DFT results

ordered Ga₀.₂₅Al₀.₇₅P₀.₇₅As₀.₂₅(112̄0) slab (space group P3m1), 3.9 Å thick film / DFT (r2SCAN) / ionization energy: 6.08 eV